compound	system	method	Hf Bader charge q (ground state) [e]	Δq_Bader(Hf) relative to the pristine bulk [e]
monoclinic hafnium(IV) oxide	substitutional As impurity at the Hf site, charge +1, atom: Hf with 7 O at 2.03 to 2.28 Å, 3.8 Å from the defect	r2SCAN meta-GGA	2.66	0.01